Computed values

1. CaZn₂Ga (space group #166): PBEsol DOS within ~0.2 eV of EF 0.440 states/eV per atom, Hill-averaged shear modulus GH 24.40 GPa, E_VRH 63.01 GPa, elastic tensor component C11 116.9 GPa, elastic tensor component C12 38.77 GPa, elastic tensor component C13 27.45 GPa
2. ZrMg2Ga (space group I4/mmm): PBEsol DOS within ~0.2 eV of EF 0.992 states/eV per atom, average band velocity magnitude at EF 3.089 10⁵ m/s
3. ordered NaZnGe₀.₅Sn₀.₅ (space group #187): LDA DOS within ~0.2 eV of EF 0.278 states/eV per atom
4. Cu₃Pd₃In₂SnSb (space group #6): BEEF-vdW DOS within ~0.2 eV of EF 0.294 states/eV per atom
5. CaAgO₂ (space group #123): HSE06 DOS within ~0.2 eV of EF 0.229 states/eV per atom, average band velocity magnitude at EF 8.381 10⁵ m/s
6. ordered Ga₂Se₂Te₀.₅S₀.₅ (space group #12): r²SCAN+rVV10 DOS within ~0.2 eV of EF 0.130 states/eV per atom
7. Nd₂MnO₄ (space group #139): PBEsol+U (remark: doubtful: the cells may be in different spin or electronic states, so their differences needn't come from the stated change) DOS within ~0.2 eV of EF 0.362 states/eV per atom, spin polarization near the Fermi level -74.67 %
8. β′-AgZn: PBEsol DOS within ~0.2 eV of EF 0.242 states/eV per atom, average band velocity magnitude at EF 14.67 10⁵ m/s
9. W2Mo2CrN5 (space group P3m1), -0.75% uniaxial strain along [0001]: TPSS DOS within ~0.2 eV of EF 0.669 states/eV per atom
10. RuPd₅ (space group #12), -1.6% [100] uniaxial strain: r²SCAN DOS within ~0.2 eV of EF 1.516 states/eV per atom, total energy per atom referenced to zero strain 2.499 meV per atom, uniaxial tensile stress (negative in compression) -3.448 GPa
11. Li7Ni2 (space group P-31m), on the lattice of Li7Au2: MS2 DOS within ~0.2 eV of EF 0.644 states/eV per atom
12. TiPdNi₄ (space group #216), +2.4% [001] uniaxial strain: PBEsol DOS within ~0.2 eV of EF 1.076 states/eV per atom, total energy per atom referenced to zero strain 4.872 meV per atom, uniaxial tensile stress (negative in compression) 5.639 GPa
13. Mg₇Sn (space group #225), (001) plane strained biaxially by +3%, remaining dimensions unchanged: HSE06 DOS within ~0.2 eV of EF 0.311 states/eV per atom
14. Nb3Ni2 (space group P63/mmc), +1.12% shear strain between [11-20] and [0001]: vdW-DF2 DOS within ~0.2 eV of EF 1.280 states/eV per atom
15. Hf₅Zn₄Al (space group #123): PBEsol (remark: doubtful) DOS within ~0.2 eV of EF 0.416 states/eV per atom
16. HfNb₃N₂ (space group #99), using the HfW₃N₂ cell parameters: r²SCAN DOS within ~0.2 eV of EF 0.596 states/eV per atom, Hill-averaged shear modulus GH 123.5 GPa, E_VRH 327.4 GPa, elastic tensor component C11 487.8 GPa, elastic tensor component C12 224.1 GPa, elastic tensor component C13 228.2 GPa